DFT results

Calculations on Ru4Ta3O14 [P42/mnm] with r2SCAN meta-GGA yield a ρ of 8.36 g cm⁻³, a cohesive energy of 6.29 eV/atom and a DOS at the Fermi level of 0.427 per eV per atom.

Calculations on InLaS4Sr [Pnma] with derived from HSE06, and from the study of doping limits (r2SCAN+rVV10, against HSE06's band edges) yield a separation of the n-type and p-type Fermi-level pinning energies of 0.86 eV.